Calculated properties

formula & case & method & remark & indium-115 quadrupolar coupling C_Q [MHz] & asymmetry parameter of the nuclear quadrupole interaction \\
\hline
a-InGaZnO$_4$ obtained at a quenching rate of 3 K ps⁻¹ & In atom (bonded to 5 O; 3.94 Å from the defect) at an O vacancy holding one H (charge -1; as H on metal; the missing O was bonded to 2 In, 1 Ga and 1 Zn; nearest metals In at 1.3 Å, In at 2.1 Å, Ga at 2.3 Å, Zn at 2.7 Å and Ga at 3.4 Å) & r2SCAN meta-GGA & such values missed their lab check, which had only other elements; a learned potential made the glass; metals trap two of the electrons, and in HSE06 such forms are almost never as stable as charge +1 & 168 & 0.80 \\